1. triclinic HgSc(CO₃)₂ [P1̄]: r²SCAN conduction-band effective mass 7.20 mₑ
2. orthorhombic P₃N₃Br₃F₃ [Cmc2₁]: r2SCAN+rVV10 conduction-band effective mass 1.20 mₑ
3. cubic Mg₆Bi₂PN [Fm3̄m]: r²SCAN conduction-band effective mass 0.11 mₑ
4. rhombohedral potassium thallium cobalt oxide K₃Tl₃CoO₈ [R3̄m]: r²SCAN conduction-band effective mass 0.75 mₑ
5. orthorhombic rubidium barium uranium selenide RbBa₂USe₅ [Immm]: r2SCAN+rVV10 conduction-band effective mass 5.80 mₑ
6. triclinic MgAl₂Si₆O₁₆ [P1]: r²SCAN conduction-band effective mass 0.61 mₑ
7. InPaSe3 [Cmcm]: r2SCAN+rVV10 conduction-band effective mass 12.00 mₑ
8. trigonal NaLiSbCl₆ [P3̄1c]: r2SCAN+rVV10 conduction-band effective mass 2.10 mₑ
9. tetragonal potassium calcium magnesium antimonide K₂CaMgSb₂ [P4̄m2]: r2SCAN+rVV10 conduction-band effective mass 0.22 mₑ
10. monoclinic lanthanum cadmium platinum oxide La₂CdPtO₆ [P2₁/c]: r²SCAN conduction-band effective mass 1.40 mₑ
11. Cs2Pb2Te2Se [C2/m]: r2SCAN+rVV10 conduction-band effective mass 0.69 mₑ
12. C30H38O6 [P-1]: r2SCAN+rVV10 conduction-band effective mass 2.00 mₑ
13. tetragonal Cs₂MoBrCl₅ [I4mm]: r2SCAN+U+rVV10 conduction-band effective mass 3.00 mₑ
14. rhombohedral lead zirconium titanium oxide Pb₂ZrTiO₆ [R3m]: r²SCAN conduction-band effective mass 1.70 mₑ
15. monoclinic rubidium potassium uranium telluride Rb₃KU₂Te₆ [C2/m]: r2SCAN+rVV10 conduction-band effective mass 9.00 mₑ
16. triclinic C₂₆H₁₆N₈O₄ [P1̄]: r2SCAN+rVV10 conduction-band effective mass 4.60 mₑ
17. trigonal magnesium zinc fluoride MgZn₂F₆ [P3̄1m]: r²SCAN conduction-band effective mass 0.51 mₑ
18. Cs3CaGe2Br9 [P-3m1]: r2SCAN+rVV10 conduction-band effective mass 0.46 mₑ
19. SmCuS2 [P21/c]: r²SCAN conduction-band effective mass 0.47 mₑ
20. hexagonal cesium thallium yttrium selenide CsTlY₂Se₄ [P6̄m2]: r2SCAN+rVV10 conduction-band effective mass 0.74 mₑ
21. tetragonal CH₅B₉Br₅Cs [P4/nmm]: r2SCAN+rVV10 conduction-band effective mass 0.88 mₑ
22. monoclinic CaCrSiO₅ [C2/c]: r2SCAN+U conduction-band effective mass 0.95 mₑ
23. monoclinic rubidium yttrium plutonium sulfide Rb₃YPu₂S₆ [C2/m]: r2SCAN+rVV10 conduction-band effective mass 39.00 mₑ
24. triclinic C₄H₁₄B₅NO₁₁ [P1̄]: r2SCAN+rVV10 conduction-band effective mass 0.91 mₑ
25. Ag2HgO2 [P43212]: r²SCAN conduction-band effective mass 1.00 mₑ
26. triclinic Ca(OH)I·4H₂O [P1̄]: r2SCAN+rVV10 conduction-band effective mass 0.40 mₑ
27. monoclinic potassium barium lead fluoride K₂BaPbF₈ [P2/m]: r²SCAN conduction-band effective mass 1.70 mₑ
28. orthorhombic CsRbMgPb intermetallic [Ama2]: r²SCAN conduction-band effective mass 0.14 mₑ
29. hexagonal cadmium thorium molybdenum oxide CdThMo₃O₁₂ [P6₃/m]: r²SCAN conduction-band effective mass 5.30 mₑ
30. Ag3IBr2 [Imm2]: r2SCAN+rVV10 conduction-band effective mass 0.23 mₑ
31. tetragonal Zn₂PCl [I4̄2d]: r²SCAN conduction-band effective mass 0.22 mₑ
32. monoclinic Eu₂Mg(BO₃)₂ [C2/m]: r²SCAN conduction-band effective mass 1.00 mₑ